DFT results

1. La + Re system (two neutral atoms in free space), zero of energy at infinitely separated atoms, lowest electronic state obtained: scalar-relativistic r2SCAN (remark: not checked against measurements; r2SCAN's free La atom has a configuration that isn't the lowest in CCSD(T); lacks spin-orbit coupling, which matters here) interaction energy at a separation of 1.8 Å 1.372 eV, interaction energy at a separation of 2 Å -2.752 eV, interaction energy at a separation of 2.2 Å -3.725 eV
2. cubic Co (cobalt metal) (Fm$\bar{3}$m), isolated [110] wire in vacuum, 1.27 nm in diameter,, 30 atoms per unit cell, T = 300 K, transport along the wire axis: r2SCAN on rescaled PBEsol geometries (remark: not checked against measurements) Sharvin conductance at a Fermi-level offset of -0.2 eV 19.8 G₀, Sharvin conductance at a Fermi-level offset of -0.1 eV 21.0 G₀, Sharvin conductance at a Fermi-level offset of +0.1 eV 20.6 G₀, Sharvin conductance at a Fermi-level offset of +0.2 eV 20.3 G₀